DFT results

| Crystal | Space group | Method | Effective mass of electrons [m_e] |
|---|---|---|---|
| MgZn3O2S2 | Pmm2 | r2SCAN meta-GGA | 0.33 |